Crystal & System & Functional & Remark & Result \\
\hline
the reaction C2H4* → 2 CH2* on Al/Rh-terminated RhAl(110) & - & harmonic transition-state theory on rev-vdW-DF2 & this method missed its lab check on barriers & log10 of the forward rate constant in s⁻¹ (200 °C) -6.7; log10 of the forward rate constant in s⁻¹ (300 °C) -3.3; log10 of the forward rate constant in s⁻¹ (400 °C) -1.0; log10 of the backward rate constant in s⁻¹ (300 °C, per site at unit coverages) 7.4; log10 of the reaction probability per collision from the gas (300 °C) -10.3 \\
the reaction SiCl* → Cl* + Si* on Si-terminated PtSi(011) (axes b < a < c) & - & harmonic transition-state theory on optB88-vdW//rev-vdW-DF2 & the same calculation in rev-vdW-DF2 missed its lab check on barriers & log10 of the forward rate constant in s⁻¹ (200 °C) 8.8; log10 of the forward rate constant in s⁻¹ (300 °C) 9.4; log10 of the forward rate constant in s⁻¹ (400 °C) 9.9; log10 of the backward rate constant in s⁻¹ (300 °C, per site at unit coverages) 7.3 \\
reaction Ru(EtCp)* → Ru(cyclo[C(CHCH3)CHCHCHCH])* + H* on Ru(0001) & - & harmonic transition-state theory on r2SCAN+rVV10//rev-vdW-DF2 & the same calculation in rev-vdW-DF2 missed its lab check on barriers & log10 of the forward rate constant in s⁻¹ (200 °C) 6.4; log10 of the forward rate constant in s⁻¹ (300 °C) 7.4; log10 of the forward rate constant in s⁻¹ (400 °C) 8.2; log10 of the backward rate constant in s⁻¹ (300 °C, per site at unit coverages) 5.1 \\
surface reaction HCOO_ads → CO$_{2}$_ads + H_ads on single-crystal Mo(110) & - & harmonic transition-state theory on r2SCAN+rVV10//rev-vdW-DF2 & the same calculation in rev-vdW-DF2 missed its lab check on barriers & log10 of the forward rate constant in s⁻¹ (200 °C) 7.7; log10 of the forward rate constant in s⁻¹ (300 °C) 8.7; log10 of the forward rate constant in s⁻¹ (400 °C) 9.4; log10 of the backward rate constant in s⁻¹ (300 °C, per site at unit coverages) 6.1 \\
the reaction SiH3SiH* → SiH3* + SiH* on Si-terminated CoSi2(111) & - & harmonic transition-state theory on rev-vdW-DF2 & this method missed its lab check on barriers; an earlier saddle may be higher & log10 of the forward rate constant in s⁻¹ (200 °C) 7.8; log10 of the forward rate constant in s⁻¹ (300 °C) 8.5; log10 of the forward rate constant in s⁻¹ (400 °C) 9.0; log10 of the backward rate constant in s⁻¹ (300 °C, per site at unit coverages) 3.6 \\
decomposition of adsorbed MoOCl to adsorbed MoCl and adsorbed O on the silicon-terminated (10$\bar{1}$1) face of hexagonal MoSi$_{2}$ & - & harmonic transition-state theory on rev-vdW-DF2 & this method missed its lab check on barriers & log10 of the forward rate constant in s⁻¹ (200 °C) 9.4; log10 of the forward rate constant in s⁻¹ (300 °C) 10.1; log10 of the forward rate constant in s⁻¹ (400 °C) 10.6; log10 of the backward rate constant in s⁻¹ (300 °C, per site at unit coverages) 9.5 \\
RuCl$_{2}$(ads) → RuCl(ads) + Cl(ads) on Al-terminated RuAl(100) & - & harmonic transition-state theory on RPBE//rev-vdW-DF2 & - & log10 of the forward rate constant in s⁻¹ (200 °C) 9.8; log10 of the forward rate constant in s⁻¹ (300 °C) 10.3; log10 of the forward rate constant in s⁻¹ (400 °C) 10.6; log10 of the backward rate constant in s⁻¹ (300 °C, per site at unit coverages) 2.7 \\
the reaction Co(tmeda)Cl2* + AlI3* → Co(tmeda)Cl* + AlClI3* on Al/Co-terminated CoAl(110) & tmeda: tetramethylethylenediamine & harmonic transition-state theory on RPBE//rev-vdW-DF2 & may include the slab's own magnetism; an adsorbate has partly split; only an estimate, as no saddle converged; further bonds break past the saddle & log10 of the forward rate constant in s⁻¹ (200 °C, per site at unit coverages) 8.3; log10 of the forward rate constant in s⁻¹ (300 °C, per site at unit coverages) 9.1; log10 of the forward rate constant in s⁻¹ (400 °C, per site at unit coverages) 9.6 \\
SiFI* → SiI* + F* on the Si/Ti-terminated C54-TiSi$_{2}$(131) surface (lattice parameters a < b < c) & - & harmonic transition-state theory on r2SCAN+rVV10//rev-vdW-DF2 & the same calculation in rev-vdW-DF2 missed its lab check on barriers & log10 of the forward rate constant in s⁻¹ (200 °C) 11.0; log10 of the forward rate constant in s⁻¹ (300 °C) 11.3; log10 of the forward rate constant in s⁻¹ (400 °C) 11.6 \\
reaction Al(acac)(CH3)* → Al(acac)* + CH3* on Al/Ir-terminated IrAl(110) & acac: acetylacetonate & harmonic transition-state theory on optB88-vdW//rev-vdW-DF2 & the same calculation in rev-vdW-DF2 missed its lab check on barriers & log10 of the forward rate constant in s⁻¹ (200 °C) 5.0; log10 of the forward rate constant in s⁻¹ (300 °C) 6.8; log10 of the forward rate constant in s⁻¹ (400 °C) 8.0; log10 of the backward rate constant in s⁻¹ (300 °C, per site at unit coverages) 6.1 \\
the reaction RhCl(PF3)2* + B* → Rh(PF3)2* + BCl* on Rh(111) & - & harmonic transition-state theory on RPBE//rev-vdW-DF2 & - & log10 of the forward rate constant in s⁻¹ (200 °C, per site at unit coverages) 10.6; log10 of the forward rate constant in s⁻¹ (300 °C, per site at unit coverages) 11.0; log10 of the forward rate constant in s⁻¹ (400 °C, per site at unit coverages) 11.3; log10 of the backward rate constant in s⁻¹ (300 °C, per site at unit coverages) 2.4 \\
dissociation of C$_{2}$H$_{2}$* into CHC* and H* on the Al-terminated θ-CuAl$_{2}$(001) surface precovered with 13.7 O atoms/nm² & 1.46 nm² cell & harmonic transition-state theory on optB88-vdW//rev-vdW-DF2 & the same calculation in rev-vdW-DF2 missed its lab check on clean surfaces' barriers; the surface itself rearranges; the layer rearranges into a lower form than its reference; an adsorbed state may be short-lived; the layer has a lower arrangement that the search missed; counts from the reactant's rearranged layer; may include a further rebuilding of the surface & log10 of the forward rate constant in s⁻¹ (200 °C) -7.0; log10 of the forward rate constant in s⁻¹ (300 °C) -3.4; log10 of the forward rate constant in s⁻¹ (400 °C) -0.8 \\